Calculated properties

Q: What does HSE06 hybrid DFT give for Ir on Si's site in 4H-SiC [P63mc] (4H polytype, charge -1, spin 1, on the hexagonal site of Si, about Cs symmetry, nucleus: C with 4 Si at 1.87 to 1.89 Å, 4.77 Å from the atom with the most spin, mean of 2 alike) (remark: the ground state is unsure)?
A: The isotropic ¹³C hyperfine coupling a is 11.0 MHz, the axial ¹³C hyperfine coupling b (A∥ = a + 2b) is 0.85 MHz, the net spin on the atom (in its Voronoi cell) is 0.018 electrons, the net s spin on the atom (in its PAW sphere) is 0.003 electrons and the net p spin on the atom (in its PAW sphere) is 0.009 electrons.

Q: What does r2SCAN on HSE06 geometries give for a Hf substitutional in cubic diamond (carbon) (charge +1, spin 1/2, about Cs symmetry, nucleus: C with 4 C at 1.51 to 1.55 Å, 2.22 Å from the atom with the most spin, mean of 2 alike) (remark: in a test radical the isotropic part was over 25% off the all-electron value)?
A: The isotropic ¹³C hyperfine coupling a is 25.7 MHz and the axial ¹³C hyperfine coupling b (A∥ = a + 2b) is 4.62 MHz.